First-principles data

MgCd2CoO4 (space group P3m1)
functional: r2SCAN
remark: not the ground state
magnetization M: 0.4 Bohr magnetons per atom